AcInF6 in R-3m, P = 8 GPa by r2SCAN => static dielectric constant 13.6